[r²SCAN] oxygen-vacancy–hydrogen complex near the interface of an amorphous HfO2 film on amorphous In2O3, 2.0 Å into the a-HfO2 from interface 1 (remark: one site in one model; one charge is only metastable; the passivant doesn't stay bonded at the defect; the same calculation in HSE06 missed its lab check): transition level above valence band of amorphous In2O3 (+3/+1) = 2.18 eV